Task: estimate the DFT-r2SCAN result for Cd4Hg2Se4TeS [Cm] (remark: doubtful: the gap is so narrow that the bands may be inverted).
Answer: hole mass (harmonic mean over directions) 0.121 m_e

Task: estimate the optB88-vdW result for CsIrSe2 [P63/mmc].
Answer: hole mass (harmonic mean over directions) 0.785 m_e, shear modulus (Hill average) 31.57 GPa, Young's modulus (Hill average) 80.31 GPa, elastic constant C11 118.2 GPa and elastic constant C12 45.90 GPa